Calculated properties

According to r2SCAN+rVV10 with HSE06 band edges, Mn_In in CdInPS (R3m, No. 160) (remark: further charges may be stable) has a (0/−) charge transition level above the VBM of 0.70 eV and a (0/−) charge transition level below the CBM of 0.88 eV.
At the DFT-r2SCAN level, a ScMn6Sn6(10-11) slab (P6/mmm, No. 191) (terminated by 2 Sn, with 3 Mn beneath) shows an electron work function of 4.3 eV.
At the r2SCAN+rVV10 with HSE06 band edges level, Li_Hg in ordered Mg0.5Hg0.25Zn0.25Se (I-42m, No. 121) (at the chemical potential limit most favorable to the defect) (remark: further charges may be stable) shows a formation energy ΔE_f with the Fermi level at the center of the bandgap of 0.34 eV.
According to DFT-r2SCAN, a TmCr4Al8(110) slab (I4/mmm, No. 139) (terminated by half a layer of Cr, with 2 Al beneath) has a surface formation energy of 1.8 J/m².
At the r2SCAN+rVV10 level, C22H24Er2O16 (P-1, No. 2) (remark: 4f levels left out) shows a computed band gap of 3.7 eV.
At the r2SCAN with HSE06 band edges level, Pd vacancy in Sr3ZnPdO6 (R-3c) (in the growth that favours it most) (remark: further charges may be stable) shows a formation energy in the +2 charge state with the Fermi level at the valence band maximum of 4.34 eV, a formation energy in the +1 charge state with the Fermi level at the valence band maximum of 4.20 eV, a formation energy in the 0 charge state with the Fermi level at the valence band maximum of 5.33 eV, a formation energy in the -1 charge state with the Fermi level at the valence band maximum of 7.15 eV, a formation energy in the -2 charge state with the Fermi level at the valence band maximum of 8.17 eV and a formation energy in the -4 charge state with the Fermi level at the valence band maximum of 11.63 eV.
At the r2SCAN with HSE06 band edges level, Si_Al in 4H-AlN (Wyckoff position 2a at (0, 0, 0), chemical potentials most favourable to the defect) (remark: further charges may be stable) shows a formation energy ΔE_f with the Fermi level at the center of the bandgap of -0.52 eV.
At the DFT-HSE06 level, the Li_Zn–N_O complex in InGaZnO4 (P2/m, No. 10) (ordered alloy) (remark: the host may rearrange around Li_Zn–N_O(+6); Li_Zn–N_O(+6) may not be converged) shows a total magnetic moment in charge state +6 of 0 μ_B.
At the r2SCAN with HSE06 band edges level, Ga_Ag in Ag2GaBSe4 (I-4, No. 82) (at (0, 0, 0), Wyckoff 2a) (remark: further charges may be stable) shows a (2+/+) charge transition level above the VBM of 1.04 eV, a (2+/+) charge transition level below the CBM of 0.89 eV, a (+/0) charge transition level above the VBM of 1.14 eV and a (+/0) charge transition level below the CBM of 0.80 eV.
According to DFT-r2SCAN, a Ca2Pd2Ge(010) slab (Fdd2, No. 43) (terminated by half a layer of Ge, with Ca beneath) has a surface formation energy of 1.1 J/m².
According to r2SCAN with HSE06 band edges, V_O in Ca6SnO8 (Fm-3m, No. 225) (Wyckoff 24e, x = 0.22, y = 0, z = 0) (remark: further charges may be stable) has a photoluminescence linewidth at 300 K for recombination of a valence-band hole with the defect in charge state +1 of 0.66 eV.
At the DFT-r2SCAN level, a BaCr2As2(101) slab (I4/mmm, No. 139) (As-terminated, with Cr beneath) shows an outward displacement of the outermost As atoms relative to the slab centre of -0.02 angstrom.
According to r2SCAN+rVV10 with HSE06 band edges, Cu_Si in Cu2SiTe3 (Cc, No. 9) (remark: further charges may be stable) has a (2−/3−) charge transition level above the VBM of 0.72 eV and a (2−/3−) charge transition level below the CBM of 0.16 eV.
At the r2SCAN+rVV10 level, a chemically disordered alloy of (AsxNi1−x)2Se3 (x = 0.625) (P2_1/c, No. 14) (remark: The cell didn't keep the structure that is given, since its atoms moved up to 1.1 Å from their sites and it was strained by 7%, so its values are those of a distorted form) shows an energy of mixing of 119.2 meV/atom, an interaction parameter Ω of 1.271 eV per shared site, a net magnetic spin moment μ_spin of 0.08 μ_B/atom, a density ρ of 5.15 g/cm3 and a relative volume of mixing ΔV_mix/V_Vegard of 4.9 %.
At the r2SCAN+rVV10 level, an ordered InAs0.5P0.5(101) slab (I-42d, No. 122) (terminated by half a layer of As, with In beneath) shows a mean E_surf of 0.97 J/m² and a mean tensile surface stress averaged over in-plane directions of 1.3 N/m.
According to DFT-r2SCAN, a CsAgF3(101) slab (I4/mcm, No. 140) (terminated by half a layer of F, with half a layer of Ag, half a layer of F and CsF beneath, from the bulk band edges) has an E_vac − E_CBM of 6.1 eV.
According to r2SCAN+rVV10 with HSE06 band edges, V_Se in 2H-WSe2 has a number of unpaired spins in charge state 0 of 0.00 and a number of unpaired spins in charge state -1 of 1.
At the DFT-r2SCAN level, As in dilute solid solution in full-Heusler Co2FeSi (remark: it replaces Si) shows a heat of solution ΔH_sol at the solubility limit of 0.78 eV and a volume difference relative to the pure host of 3.8 Å³ per solute atom.
According to DFT-r2SCAN, the (2-10) surface of Li2CuW2O8 (P-1) (ending in O (out of CuO4) over LiO2, W, CuO3 (out of CuO4) and W) has a surface formation energy of 0.8 J/m².
At the DFT-r2SCAN level, an ordered Ba0.5Sr0.5Ni2Ge(10-10) slab (P-6m2, No. 187) (terminated by half a layer of Ge, with BaNi2 beneath and, on the other side, terminated by half a layer of Ge, with SrNi2 beneath) shows a mean E_surf of 1.28 J/m² and a mean tensile surface stress averaged over in-plane directions of 0.6 N/m.
According to CCSD(T) embedded in RPA+, the carbon–vacancy pair moving on the oxygen sublattice in Al2O3 (θ-phase, 2- charge state) (remark: At the highest saddle the closed shell isn't the lowest electronic state; The program warned of gap_may_close; A doubles amplitude reaches 0.17, so one determinant may be a poor start; this method missed its lab check) has a migration barrier along [0 1 0] of 4.04 eV.
At the r2SCAN+rVV10 level, the (101) surface of In4As3Te (I-42m) (ending in half a plane of As over In) shows an electron work function of 3.9 eV.
At the DFT-r2SCAN level, a Ni5Pt6(-211) slab (P1, No. 1) (Ni5Pt6-terminated, with Ni5Pt6 beneath) shows an electron work function of 5.1 eV.
According to DFT-HSE06, a random alloy of Ni0.125Mg0.875O (Fm-3m) has a computed band gap of 5.5 eV.